Simulation summary

Q: What does r2SCAN give for rhombohedral Eu3Cu2P2N in R-3m?
A: The heat of formation is -1.03 eV/atom.

Task: estimate the r2SCAN result for hexagonal NbAuAl in P-6m2.
Answer: cell volume per atom 16.9 Å³/atom

Task: estimate the HSE06 result for LaBiOSe2 in P21/m.
Answer: calculated band gap 1.02 eV

Task: estimate the HSE06 result for tetragonal BaAg2F8 in I422.
Answer: calculated smallest valence-to-conduction band separation at the same k-point 3.88 eV

Task: estimate the r2SCAN result for cubic TiCoRuGe in F-43m.
Answer: cell volume per atom 13.2 Å³/atom

Q: What does r2SCAN give for Cu2PdF6 in P21?
A: The crystal density is 5.25 g/cc and the E_coh is 3.57 eV/atom.

Task: estimate the r2SCAN+rVV10 with independent particles and G0W0's gap, at long wavelengths result for spinel MgIn2Se4 (gap: G0W0, wavelength: 589, thickness: 500).
Answer: long-wavelength refractive index (IPA) 2.58 and Δn(ω→0) in the IPA 0.000

Task: estimate the r2SCAN result for orthorhombic Li2PtO2 in Immm.
Answer: calculated smallest valence-to-conduction band separation at the same k-point 2.38 eV

Task: estimate the PBE result for cubic AlOCl in F-43m.
Answer: crystal density 2.71 g/cc, energy above the lowest-energy combination of other phases 306 meV atom⁻¹ and E_coh 4.72 eV/atom
In experiments on AlOCl (Pmmn), the density is 2.6 g/cm³ (powder, X-ray density, X-ray diffraction).

Task: estimate the r2SCAN+rVV10 result for B1 MnO.
Answer: crystal density 5.53 g/cc, energy above the lowest-energy combination of other phases 16 meV atom⁻¹ and E_coh 5.07 eV/atom
Experimentally, it has a density of 5.36 g/cm³ (manganosite) and a cohesive energy of 4.742 eV per atom (298 K).

Q: What does r2SCAN give for tetragonal USbAs in P4/nmm?
A: The heat of formation is -0.78 eV/atom.

Q: What does r2SCAN give for VO in C2/m?
A: The maximum local moment m_max is 2.02 μB and the μ_0M_s is 0.00 T.

Q: What does PBE give for CsCd4As3 in P4/mmm?
A: The calculated smallest valence-to-conduction band separation at the same k-point is 0.23 eV.

Q: What does r2SCAN+rVV10 give for cubic ThTaN3?
A: The heat of formation is -1.56 eV/atom.

Q: What does r2SCAN+rVV10 give for monoclinic Co3Te2Se2 in C2/m?
A: The crystal density is 7.74 g/cc, the energy above the lowest-energy combination of other phases is 50 meV atom⁻¹, the E_coh is 3.83 eV/atom and the density of states at the Fermi level is 0.34 per eV per atom.

Q: What does r2SCAN give for tetragonal FeAuS2 in I-42d?
A: The cell volume per atom is 20.3 Å³/atom.